We ran r²SCAN on Ba3CaO6Sb2 (P-3m1) and found that its small-sphere absorption in water over the 400–700 nm range is 17 μm²/μm³ and its small-sphere absorption in water over the 700–1350 nm range is 10 μm²/μm³.

When Ag2PdZn5 (I4/mmm) is calculated with r²SCAN, the small-sphere absorption in water over the 400–700 nm range is 21 μm²/μm³ and the small-sphere absorption in water over the 700–1350 nm range is 2.0 μm²/μm³.

We ran r²SCAN on Mg6In2Al (P-62m) and found that its small-sphere absorption in water over the 400–700 nm range is 6.0 μm²/μm³ and its small-sphere absorption in water over the 700–1350 nm range is 2.1 μm²/μm³.

When Cu4PdS4 (I-42m) is calculated with r²SCAN, the small-sphere absorption in water over the 400–700 nm range is 43 μm²/μm³ and the small-sphere absorption in water over the 700–1350 nm range is 9.2 μm²/μm³.

We ran r2SCAN+rVV10 on NiIn2SnTe (P4/mmm) and found that its small-sphere absorption in water over the 400–700 nm range is 9.3 μm²/μm³ and its small-sphere absorption in water over the 700–1350 nm range is 3.0 μm²/μm³.

We ran r²SCAN on Cu2Mg3RhY3 (P-62m) and found that its small-sphere absorption in water over the 400–700 nm range is 25 μm²/μm³ and its small-sphere absorption in water over the 700–1350 nm range is 6.1 μm²/μm³.

We ran r²SCAN on Au4BiGe (F-43m) and found that its small-sphere absorption in water over the 400–700 nm range is 12 μm²/μm³ and its small-sphere absorption in water over the 700–1350 nm range is 4.2 μm²/μm³.

When Sr2MgRh2 (P4/mbm) is calculated with r²SCAN, the small-sphere absorption in water over the 400–700 nm range is 17 μm²/μm³ and the small-sphere absorption in water over the 700–1350 nm range is 5.7 μm²/μm³.

When YZr3 (Pmmn) is calculated with r²SCAN, the small-sphere absorption in water over the 400–700 nm range is 13 μm²/μm³ and the small-sphere absorption in water over the 700–1350 nm range is 4.2 μm²/μm³.

We ran r²SCAN on Al3NiTa2 (R-3m) and found that its small-sphere absorption in water over the 400–700 nm range is 12 μm²/μm³ and its small-sphere absorption in water over the 700–1350 nm range is 5.2 μm²/μm³.

We ran r²SCAN on Co2Zn (I4/mmm) and found that its small-sphere absorption in water over the 400–700 nm range is 19 μm²/μm³ and its small-sphere absorption in water over the 700–1350 nm range is 4.8 μm²/μm³.

We ran r²SCAN on HfSe (P63/mmc) and found that its small-sphere absorption in water over the 400–700 nm range is 16 μm²/μm³ and its small-sphere absorption in water over the 700–1350 nm range is 5.7 μm²/μm³.

When Sn6SbSe3S2 (C2/m) is calculated with r2SCAN+rVV10, the small-sphere absorption in water over the 400–700 nm range is 9.5 μm²/μm³ and the small-sphere absorption in water over the 700–1350 nm range is 3.2 μm²/μm³.

We ran r²SCAN on AlCaFe2 (Pmma) and found that its small-sphere absorption in water over the 400–700 nm range is 20 μm²/μm³ and its small-sphere absorption in water over the 700–1350 nm range is 6.6 μm²/μm³.

When Ni2Sn4Sr3 (C2/m) is calculated with r²SCAN, the small-sphere absorption in water over the 400–700 nm range is 18 μm²/μm³ and the small-sphere absorption in water over the 700–1350 nm range is 7.1 μm²/μm³.

We ran r²SCAN on Bi4CaRh6 (P-6m2) and found that its small-sphere absorption in water over the 400–700 nm range is 16 μm²/μm³ and its small-sphere absorption in water over the 700–1350 nm range is 4.8 μm²/μm³.

When Sc2CoCuGa4 (Amm2) is calculated with r²SCAN, the small-sphere absorption in water over the 400–700 nm range is 14 μm²/μm³ and the small-sphere absorption in water over the 700–1350 nm range is 4.8 μm²/μm³.

We ran r²SCAN on Mg3Ni8Sn (R3m) and found that its small-sphere absorption in water over the 400–700 nm range is 23 μm²/μm³ and its small-sphere absorption in water over the 700–1350 nm range is 4.3 μm²/μm³.

We ran r²SCAN on Cu3LaRh2 (P6/mmm) and found that its small-sphere absorption in water over the 400–700 nm range is 15 μm²/μm³ and its small-sphere absorption in water over the 700–1350 nm range is 3.1 μm²/μm³.

When CIrTi3 (Imma) is calculated with r²SCAN, the small-sphere absorption in water over the 400–700 nm range is 11 μm²/μm³ and the small-sphere absorption in water over the 700–1350 nm range is 4.9 μm²/μm³.

When Nb2PdZr2 (I4/mmm) is calculated with r²SCAN, the small-sphere absorption in water over the 400–700 nm range is 13 μm²/μm³ and the small-sphere absorption in water over the 700–1350 nm range is 3.8 μm²/μm³.

We ran r²SCAN on Au6Ca2Ge (P-3m1) and found that its small-sphere absorption in water over the 400–700 nm range is 23 μm²/μm³ and its small-sphere absorption in water over the 700–1350 nm range is 4.0 μm²/μm³.

When Rh5Sr2Zn5 (Pmmm) is calculated with r²SCAN, the small-sphere absorption in water over the 400–700 nm range is 23 μm²/μm³ and the small-sphere absorption in water over the 700–1350 nm range is 4.7 μm²/μm³.

We ran r²SCAN on CoIr2La6Pt (R3) and found that its small-sphere absorption in water over the 400–700 nm range is 16 μm²/μm³ and its small-sphere absorption in water over the 700–1350 nm range is 5.7 μm²/μm³.